First-principles data

## ordered Mg0.5Cd0.5 in P3m1, No. 156, +3% equibiaxial strain in (0001)
PBE+SOC results
remark: doubtful: the k-mesh, or the interpolation on it, may be too coarse
DOS near E_F (about ±0.2 eV): 0.408 states/eV per atom